Calculations on a coherent epitaxial Ir layer on a one-monolayer-thick WS<sub>2</sub> sheet with r2SCAN+rVV10 yield a biaxial misfit strain (positive if stretched) (against its own fcc (111)) of 16.9 %.

Calculations on a pseudomorphically strained Cu thin film on an adsorbate-free ZrN(100) substrate with r2SCAN+rVV10 yield a biaxial misfit strain (positive if stretched) (against its own fcc (100)) of 28.5 % and a biaxial misfit strain (positive if stretched) (against bcc (100) at the same volume per atom) of 14.5 %.

With r2SCAN+rVV10, we obtain for pseudomorphic Co on the bare Ti-face of TiN(111) a biaxial misfit strain (positive if stretched) (against its own hcp (0001)) of 21.2 %.

Calculations on pseudomorphic Ni on TiN(111) with 1 ML O in place of the next N layer with r2SCAN+rVV10 yield a biaxial misfit strain (positive if stretched) (against its own fcc (111)) of 21.9 %.

Calculations on pseudomorphic Ru on the bare W-face of WC(0001) with r2SCAN+rVV10 yield a biaxial misfit strain (positive if stretched) (against its own hcp (0001)) of 7.8 %.

Calculations on a pseudomorphic Rh overlayer on Ta(100) with r2SCAN+rVV10 yield a biaxial misfit strain (positive if stretched) (against its own fcc (100)) of 23.0 % and a biaxial misfit strain (positive if stretched) (against bcc (100) at the same volume per atom) of 9.6 %.